First-principles data

The reaction aniline → C6H6N* + H* (by C-H scission) on pristine Mo(110) (1.12 nm² cell, gas at 10 Pa) was studied in transition-state theory on optB88-vdW//r2SCAN+rVV10 (remark: r2SCAN+rVV10 missed its lab check on sticking probabilities; with estimated vibrations), where its log10 of the rate constant from the adsorbed state in s⁻¹ at 250 °C equals 6.0.
Within transition-state theory on ωB97M-V//r2SCAN+rVV10, the reaction O-H* + RuCpEt(CO)2 → O-Ru(C5H5)(CO)2* + C2H6 (RuCpEt(CO)2 = dicarbonyl(cyclopentadienyl)(ethyl)ruthenium) at a full inhibitor layer of acetic acid (bound by AcOH + OH* → C2H3O2* + H2O; 0.7 per nm²) on SiOCH, modeled as methylated amorphous SiO₂ with 2.8 Si-CH₃ and 1.4 OH per nm² (1.45 nm² cell, gas at 10 Pa) (remark: not checked against measurements; one patch of a glass that a learned potential made; the slab may have a lower form; with estimated vibrations) is found to have a log10 of the rate constant from the adsorbed state in s⁻¹ at 250 °C of -8.2.